Q: What does GLLB-SC give for trigonal CaPbCdF6 (calcium lead cadmium fluoride) in P-3m1, #164?
A: The theoretical minimum direct gap minus fundamental gap from GLLB-SC is 1.00 eV.